DFT results

With r2SCAN ΔSCF, we obtain for a Zn atom (neighbours O at 2.01, 2.02, 2.36 and 2.50 Å; H at 1.53 Å; nearest metal Ga at 2.80 Å; 1.53 Å from the defect) at an O vacancy holding two H (charge 0; as two H on metals; the missing O was bonded to 2 In and 1 Ga; nearest metals Ga at 1.9 Å, In at 2.0 Å, In at 2.5 Å, Zn at 3.1 Å and Ga at 3.4 Å) in a-InGaZnO₄ obtained at a quenching rate of 3 K ps⁻¹ (remark: not checked against measurements; a learned potential made the glass) a zinc 2p core-level binding energy minus its mean value in the film without defects of -0.07 eV.